DFT (r2SCAN) predicts that ScFePt<sub>6</sub> (P4/mmm, no. 123) has a reflectance (450 nm) of 62 %, a reflectance (550 nm) of 65 %, a reflectance (633 nm) of 61 % and a reflectance (650 nm) of 61 %.

DFT (r2SCAN) gives MgAgAu<sub>14</sub> (P4/mmm, no. 123) a reflectance (450 nm) of 42 %, a reflectance (550 nm) of 67 %, a reflectance (633 nm) of 90 % and a reflectance (650 nm) of 91 %.